Calculated properties

crystal, system, theory, remark, E_a relative to separately adsorbed reactants [eV]
the reaction Ru(cymene)(chd)* + O* → Ru(cyclo[CH2CHCHCHCHCH])(cymene)* + OH* on Ru(10-15), "chd: 1,3-cyclohexadiene, cymene: p-cymene", RPBE//rev-vdW-DF2, "the barrier may be far too high, as the path may not begin at the reactant's lowest pose", 1.50
elementary step *Zn(C2H5)2F + *MoO2F → *MoO2(C2H5)F + *Zn(C2H5)F on the Mo(110) surface, -, RPBE//rev-vdW-DF2, "a bond is so stretched that an adsorbate may be little more than its pieces; the barrier may be far too high, as the path may not begin at the reactant's lowest pose; only an estimate, as no saddle converged", 0.99